formula & symmetry & case & functional & mean atomic volume [A^3/atom] \\
\hline
monoclinic Ti₂Si₂N₄SO & Cm & (001)-plane biaxial strain: -1.5% & DFT-PBE & 13.1 \\